Calculated properties

Q: What does PBEsol on r2SCAN+rVV10 geometries give for a freestanding rutile-type TiO2 (P42/mnm) nanosheet with (110) faces and a thickness of 6 cation layers ((2×1) slab cell, clean, 1 Be-for-Ti substitution and 1 V_O per 38 Å² surface unit cell, dopants in the surface cation plane) (remark: the same calculation in r2SCAN+rVV10 missed its lab check)?
A: The segregation energy per Be atom from the film center, negative if favored is -0.671 eV per Be.